DFT results

NaSe (P63/mmc, no. 194) by PET-OMAD-S (machine-learned potential) -> cell volume per atom 24.7 Å3/atom